crystal & space group & case & theory & result \\
\hline
D024 TiPt$_3$ & - & -2% biaxial strain in the (0001) plane & DFT (PBEsol) & total energy per atom referenced to zero strain 20.11 meV/atom; mean biaxial stress (tension positive) -10.89 GPa \\
WMo$_3$VC$_5$ & Amm2, #38 & -2% uniaxial strain along [001] & CHGNet 0.3.0 (machine-learned potential) & total energy per atom referenced to zero strain 3.465 meV/atom; longitudinal stress in uniaxial tension (+) or compression (−) -5.329 GPa \\
SnGe3Si10 & R3m & +1% biaxial strain in the (0001) plane & PET-OMat-S (machine-learned potential) & total energy per atom referenced to zero strain 2.240 meV/atom; mean biaxial stress (tension positive) 1.617 GPa \\
RuNiCu & Imm2, #44 & +2.4% uniaxial strain along [010], other dimensions held & PET-OMAD-S (machine-learned potential) & total energy per atom referenced to zero strain 5.617 meV/atom; longitudinal stress in uniaxial tension (+) or compression (−) 6.183 GPa \\
La$_4$N$_2$O$_3$ & C2/m, #12 & +2.4% biaxial strain in the (001) plane, other dimensions held & r2SCAN meta-GGA & total energy per atom referenced to zero strain 12.87 meV/atom; mean biaxial stress (tension positive) 4.412 GPa \\
Zn7CuO8 & P4/mmm & +1% biaxial strain in the (110) plane & SevenNet-l3i5 (machine-learned potential) & total energy per atom referenced to zero strain 1.585 meV/atom; mean biaxial stress (tension positive) 2.524 GPa \\
In4BAs3Sb2 & R3m & +1.5% biaxial strain in the (11-20) plane & r2SCAN meta-GGA & total energy per atom referenced to zero strain 4.067 meV/atom; mean biaxial stress (tension positive) 1.641 GPa \\
bismuth tungsten oxide & Aea2, #41 & -4.5% biaxial strain in the (001) plane, other dimensions held & PET-OMat-S (machine-learned potential) & total energy per atom referenced to zero strain 41.86 meV/atom; mean biaxial stress (tension positive) -11.47 GPa \\
AgBi2S3Cl & P21/m & +1% biaxial strain in the (001) plane & DFT (PBEsol) & total energy per atom referenced to zero strain 0.661 meV/atom; mean biaxial stress (tension positive) 0.574 GPa \\
monoclinic zinc tungsten oxide & - & +2% uniaxial strain along [001], other dimensions held & SevenNet-0 (machine-learned potential) & total energy per atom referenced to zero strain 3.477 meV/atom; longitudinal stress in uniaxial tension (+) or compression (−) 4.756 GPa \\
TaCo$_2$Al & Fm$\bar{3}$m, #225 & +1% biaxial strain in the (001) plane & EAM (force field) & total energy per atom referenced to zero strain 0.050 meV/atom; mean biaxial stress (tension positive) 0.147 GPa \\
SrNiMnGe2 & I-4m2 & -1% biaxial strain in the (110) plane & MACE-MPA-0 (machine-learned potential) & total energy per atom referenced to zero strain 1.499 meV/atom; mean biaxial stress (tension positive) -1.308 GPa \\
Cd$_3$BeS$_2$Te$_2$ & Pm, #6 & +1.5% biaxial strain in the (001) plane & PET-OMat-S (machine-learned potential) & total energy per atom referenced to zero strain 3.156 meV/atom; mean biaxial stress (tension positive) 1.214 GPa \\
scheelite-type barium tungsten oxide & - & -2.25% biaxial strain in the (001) plane & PET-OMat-S (machine-learned potential) & total energy per atom referenced to zero strain 5.912 meV/atom; mean biaxial stress (tension positive) -2.459 GPa \\
Cu2CdGeSe2Te2 & C2 & -1.6% biaxial strain in the (010) plane & MACE-MPA-0 (machine-learned potential) & total energy per atom referenced to zero strain 2.036 meV/atom; mean biaxial stress (tension positive) -0.767 GPa \\
C$_3$H$_9$ClSi & P2$_1$/m, #11 & +3.6% shear strain between [001] and [010] & PET-MAD-S 1.6+D3(BJ) (machine-learned potential) & total energy per atom referenced to zero strain 0.180 meV/atom; shear component of the stress tensor 0.143 GPa \\
tetragonal platinous sulfide & - & -0.75% biaxial strain in the (001) plane & PET-OMAD-S (machine-learned potential) & total energy per atom referenced to zero strain 0.886 meV/atom; mean biaxial stress (tension positive) -1.036 GPa \\
RuAl2 & I4/mmm & -2% uniaxial strain along [110] & WC & total energy per atom referenced to zero strain 5.387 meV/atom; longitudinal stress in uniaxial tension (+) or compression (−) -6.288 GPa \\
Rb$_3$Cs$_3$Cd$_6$AsP$_5$ & P31m, #157 & -2.25% uniaxial strain along [1-100], other dimensions held & DFT (PBEsol) & total energy per atom referenced to zero strain 4.437 meV/atom; longitudinal stress in uniaxial tension (+) or compression (−) -2.071 GPa \\
RbAuSe & Cmcm, #63 & -1% biaxial strain in the (001) plane & PET-OMAD-S+D3(BJ) (machine-learned potential) & total energy per atom referenced to zero strain 0.876 meV/atom; mean biaxial stress (tension positive) -0.493 GPa \\
Ba$_2$Ge$_2$AsP$_3$ & C2, #5 & -0.8% uniaxial strain along [001] & DFT (PBEsol) & total energy per atom referenced to zero strain 0.384 meV/atom; longitudinal stress in uniaxial tension (+) or compression (−) -0.579 GPa \\
In$_4$NPSb$_2$ & R3m, #160 & +3% biaxial strain in the (0001) plane & MACE-MPA-0 (machine-learned potential) & total energy per atom referenced to zero strain 12.78 meV/atom; mean biaxial stress (tension positive) 2.408 GPa \\
Ta$_3$Mo$_5$ & Imm2, #44 & +1% biaxial strain in the (100) plane & EAM (force field) & total energy per atom referenced to zero strain 3.741 meV/atom; mean biaxial stress (tension positive) 3.633 GPa \\
PdPtGe & P63mc & +2.4% biaxial strain in the (0001) plane & MACE-MPA-0 (machine-learned potential) & total energy per atom referenced to zero strain 9.768 meV/atom; mean biaxial stress (tension positive) 4.029 GPa \\